With GGA-PBEsol, we obtain for KNaAu2Te2 (space group P-3m1, #164) a bulk modulus K of 34 GPa. With MACE-MPA-0+D3(BJ) (machine-learned potential), we obtain for Be2Zn3S4Se (space group I-4m2, #119) a bulk modulus K of 82 GPa. Calculations on CsRbLu2O4 (space group P-6m2) with MACE-MPA-0 (machine-learned potential) yield a bulk modulus K of 86 GPa. Calculations on Sr2Lu2Cu2Se3S3 (space group Cm) with GGA-PBEsol yield a bulk modulus K of 59 GPa. With HISS, we obtain for Ta5V (space group Cmmm, #65) a bulk modulus K of 208 GPa. With PET-OMAD-S+D3(BJ) (machine-learned potential), we obtain for K2MgTe2 (space group Ibam, #72) a bulk modulus K of 21 GPa. With PET-MAD-S 1.6 (machine-learned potential), we obtain for Zr3NbV4Ge4 (space group I4mm, #107) a bulk modulus K of 144 GPa. Calculations on YZn3Ru2 (space group Cmmm, #65) with PET-OMat-S (machine-learned potential) yield a bulk modulus K of 117 GPa. With MACE-MPA-0 (machine-learned potential), we obtain for Sc6InN7 (space group Immm, #71) a bulk modulus K of 185 GPa. Calculations on Pd2Si3 (space group P63/mmc) with PET-OMat-S (machine-learned potential) yield a bulk modulus K of 133 GPa. Calculations on ZrGaZn2 (space group I4/mmm) with GGA-PBEsol yield a bulk modulus K of 103 GPa. Calculations on TaZn2Al (space group P4/mmm, #123) with GGA-PBEsol yield a bulk modulus K of 145 GPa.